Task: estimate the r²SCAN result for BrCl$_5$Cs$_2$Zr in No. 8.
Answer: mean clamped-ion dielectric constant 2.964 and directionally averaged long-wavelength refractive index 1.722

Task: estimate the HSE result for Ba$_5$SSe$_4$ in No. 71 (under uniaxial strain of +2.4% in the [010] direction).
Answer: calculated energy gap 2.9 eV